monoclinic titanium niobium telluride Ti2NbTe4 (C2/m, no. 12), (001) in-plane biaxial strain of +2.25%; PBEsol+DMFT; largest lasting moment of a d shell in the paramagnet: 0.794 μB; largest instantaneous moment of a d shell: 1.912 μB; mass enhancement of the quasiparticles: 1.740
tetragonal ordered AlP0.2Sb0.8 (I-4, no. 82); TASK (remark: doubtful); mean electron mass: 0.33 m_e
Ta3Au3Zn3Al2Ga (P-1); r2SCAN+SOC; calculated band gap: 0.00 eV
hexagonal TiNi3SiGe (P-6m2, no. 187); DFT (r2SCAN); lattice constant a: 4.148 Å; lattice constant c: 5.009 Å; density: 7.223 g/cm³; mean distance to the nearest neighbour: 2.412 Å; shortest distance from Ge to its first shell of neighbours: 2.395 Å; longest distance from Ge to its first shell of neighbours: 2.716 Å